Simulation summary

According to r²SCAN+rVV10, trigonal Al3 P2 Sb1 [#156] (lattice parameters set to Ga3P2Sb values) has a calculated minimum vertical band gap of 1.100 eV.
According to hybrid DFT (HSE06), delafossite InCuO2 [R-3m] (at 1.5 GPa) has a calculated minimum vertical band gap of 2.668 eV.
At the r²SCANh level, KRbInCuCl6 [F-43m] shows a calculated minimum vertical band gap of 0.899 eV.
At the HSE06@PBE level, orthorhombic Br1 Ge1 P1 Pb1 [#31] (under biaxial strain of +2% in the (010) plane) shows a calculated minimum vertical band gap of 1.409 eV.